Computed values

intermetallic Rh₂CuV in Fm3̄m was studied in PBEsol+SOC (remark: doubtful: the average over energy may be far from the value at the Fermi level itself, and can even change the other way), where its electronic density of states near the Fermi level (within about 0.2 eV) equals 0.460 states/eV per atom.
Within GFN1-xTB (tight binding), Ga₂AlBP₄ in P3m1 ((101̄0) in-plane biaxial strain of -1.5%) is found to have a V/N of 19.3 Å^3/atom.
Cs₂K₃ClI₄ in Immm was studied in r²SCAN (remark: doubtful: the cell and its end members may not have kept one structure), where its ΔE_mix vs. Immm Cs₅ClI₄ and Immm K₅ClI₄ equals 15.80 meV/atom.
Within PET-OMAD-S (machine-learned potential), In2Al2AsSb3 in P-4m2 (remark: without LO-TO splitting) is found to have an ω_max(Γ) of 327 cm-1.